Calculated properties

crystal; space group; system; method; remark; result
Ba2PtSi; R3m, #160; -; r²SCAN-L; -; average DOS within approximately ±0.4 eV of the Fermi level 0.779 states/eV per atom
B2 VRu; Pm-3m, #221; -; SCAN+rVV10; -; average DOS within approximately ±0.4 eV of the Fermi level 1.454 states/eV per atom
SrRhGeSi2; I4mm, #107; -; HSE06; -; average DOS within approximately ±0.4 eV of the Fermi level 0.325 states/eV per atom
Sc3Fe8Ga; R3m, #160; -; LDA; -; "average DOS within approximately ±0.4 eV of the Fermi level 0.977 states/eV per atom; degree of spin polarisation around E_F -1.41 %; largest atomic spin magnetic moment 1.566 μB"
NbW5Mo2; C2/m, #12; -; GAM; -; average DOS within approximately ±0.4 eV of the Fermi level 0.417 states/eV per atom
Ti6CuZn; P4/mmm, #123; substitutional silver impurity at the copper site, 1 of 4 replaced; r²SCAN+SOC; -; average DOS within approximately ±0.4 eV of the Fermi level 1.255 states/eV per atom
HfZr2TaSe8; P2/m, #10; substitutional sulfur impurity at the selenium site (site 3 of 4), 1 of 16 replaced; LDA; -; average DOS within approximately ±0.4 eV of the Fermi level 0.326 states/eV per atom
Mo4GaS8; F-43m, #216; substitutional tungsten impurity at the molybdenum site, dopant: W, 25%; PBEsol; -; average DOS within approximately ±0.4 eV of the Fermi level 0.518 states/eV per atom
Ba4Mg2RhCu; P-6m2, #187; neutral magnesium monovacancy (next to 3 Rh), simulation box of 32 atoms; r²SCAN+rVV10; -; average DOS within approximately ±0.4 eV of the Fermi level 0.776 states/eV per atom
Mn8Si; I4/mmm, #139; -; r2SCAN; -; average DOS within approximately ±0.4 eV of the Fermi level 1.136 states/eV per atom
Zr2TiAl3; P63/mmc, #194; -; r²SCAN+SOC; -; average DOS within approximately ±0.4 eV of the Fermi level 0.862 states/eV per atom
MgRhCu2; P4/mmm, #123; neutral hydrogen interstitial, simulation box of 32 atoms; HSE06; -; average DOS within approximately ±0.4 eV of the Fermi level 0.293 states/eV per atom
D03 Fe3Ga; -; substitutional nickel impurity at the gallium site, 1 of 8 replaced; LDA; -; "average DOS within approximately ±0.4 eV of the Fermi level 1.120 states/eV per atom; degree of spin polarisation around E_F -31.34 %; total magnetization of the cell 50.25 μB; largest atomic spin magnetic moment 2.401 μB"
Ti2TaMo2; R-3m; neutral Mo-on-Ta antisite, 35-atom cell; PBEsol; -; average DOS within approximately ±0.4 eV of the Fermi level 1.120 states/eV per atom
Sr3Si5; P31m, #157; neutral hydrogen interstitial, simulation box of 24 atoms; r²SCAN+SOC; -; average DOS within approximately ±0.4 eV of the Fermi level 0.284 states/eV per atom
V8Au2AlSiB4; Imm2, #44; -; r²SCAN+D3(BJ); -; "average DOS within approximately ±0.4 eV of the Fermi level 0.475 states/eV per atom; enthalpy of mixing ΔH_mix from the P-6m2 end members V4AuAlB2 and V4AuSiB2 -3.300 meV atom⁻¹"
TaWS2Se2; R3m, #160; substitutional tellurium impurity at the selenium site (next to 3 W), 1 of 8 replaced; rVV10; doubtful: the average over energy may be far from the value at the Fermi level itself, and can even change the other way; average DOS within approximately ±0.4 eV of the Fermi level 0.392 states/eV per atom
Sn6Sb2TeSe3; P-1; P substituting for Se (site 2 of 2), 1 in 9; HSE06; doubtful: the cells may differ in a second way, such as a distortion that only some of them made, so their differences needn't come from the stated change; average DOS within approximately ±0.4 eV of the Fermi level 0.313 states/eV per atom
TiNi3Si8; C2/m, #12; -; HSE06; -; average DOS within approximately ±0.4 eV of the Fermi level 0.302 states/eV per atom
La5Zn2Te; I4/mcm, #140; -; HISS; -; average DOS within approximately ±0.4 eV of the Fermi level 0.795 states/eV per atom
V2NiSi2; C2/m, #12; substitutional copper impurity at the nickel site, 1 of 6 replaced; SOGGA; -; average DOS within approximately ±0.4 eV of the Fermi level 0.672 states/eV per atom
In3PAs2; P-3m1, #164; -; HSE06; -; average DOS within approximately ±0.4 eV of the Fermi level 0.390 states/eV per atom
SrAu8Ag3; Cm, #8; substitutional lithium impurity at the silver site (next to 4 Ag and 12 Au), dopant: Li, 11.1%; EV93; -; average DOS within approximately ±0.4 eV of the Fermi level 0.247 states/eV per atom
YCu2Ga2; P4/nmm, #129; neutral gallium monovacancy (5-fold site), simulation box of 30 atoms; HSE06; -; average DOS within approximately ±0.4 eV of the Fermi level 0.418 states/eV per atom